DFT results

r2SCAN run on trigonal KInBiH in P3m1 finished: lattice constant a = 4.700 Å, lattice constant c = 6.119 Å, calculated density = 5.162 g/cm³, avg. NN distance rNN = 2.344 Å